First-principles data

compound & method & remark & log10 of the reverse rate constant in s⁻¹ at 300 °C, per site at unit coverages & reactive sticking coefficient at 300 °C (log10) \\
\hline
the reaction BH2OC(CH3)(CHC(CH3)(O))* → BHOC(CH3)(CHC(CH3)(O))* + H* on Ir(211) & harmonic transition-state theory on r2SCAN+rVV10//rev-vdW-DF2 & the same calculation in rev-vdW-DF2 missed its lab check on barriers; the path may not begin at the reactant's pose; no saddle, as the path falls straight to the products & 5.4 & 0.0 \\